Within r2SCAN meta-GGA, Ta at the coincidence boundary between Ru (0001) and trigonal α-quartz SiO2 (0001) terminated by O (most stable solute position, Γ = 1/0.82 atoms/nm², 13:4 interface supercell, twisted by 13.9°, SiO2 lattice strained -0.9% and -0.9%) (remark: an idealized interface, with no sites tried inside the SiO2; a lower, rearranged form isn't counted) is found to have a shortest Ta–O interatomic distance involving the solute of 2.03 Å, a shortest Ta–Ru interatomic distance involving the solute of 2.61 Å, a net Bader charge of the Ta solute of 1.80 e and an atomic volume of the Ta solute (Voronoi) of 14.0 Å3.